When TMGa adsorbed on the clean Ru(10-10) surface (molecular adsorption, coverage 1.09 nm⁻²) is calculated with rev-vdW-DF2 (remark: the same calculation in r2SCAN+rVV10 missed its lab check; at best metastable, as a reacted form is lower in r2SCAN+rVV10), the adsorption energy (negative if bound) is -0.80 eV.
We ran r²SCAN+rVV10//rev-vdW-DF2 on MoI4 adsorbed on Si-terminated tetragonal MoSi2(112) precovered with 16.9 Si per nm² (1.24 nm² cell) (remark: the same calculation in rev-vdW-DF2 missed its lab check on clean surfaces; the surface itself rearranges; the layer rearranges into a lower form than its reference; the layer has a lower arrangement that the search missed) and found that its adsorption energy (negative if bound) is -3.66 eV.